First-principles data

DFT-r2SCAN gives Mg2SeS (I-42d) a m$_{e}$* (∥ ab) of 0.25 m₀ and an electron effective mass along [001] of 0.25 m₀.